compound  symmetry  case  functional  remark  result
orthorhombic CaMgGe  Pnma  electrons as charge carriers  r2SCAN + spin-orbit coupling  The undoped crystal's own electrons and holes change the coefficient by 10 μV/K or more up to 10¹⁸ per cm³ at 300 K, up to 10¹⁹ at 600 K and up to 10²⁰ at 900 K, and the second set's often at heavier doping and lower temperature too. Those values hang on the gap, and on giving electrons and holes the same relaxation time. r2SCAN usually makes a gap too narrow. HSE06 gives these bands a gap of 0.27 eV  maximum power factor per unit relaxation time (PF/τ) for Seebeck magnitudes ≥ 100 μV/K at 300 K 13 ×10¹⁰ W/(m K² s)
LuVO3  Pnma  -  PBEsol+U  without LO-TO splitting  highest-frequency Γ mode without LO–TO splitting 645 cm-1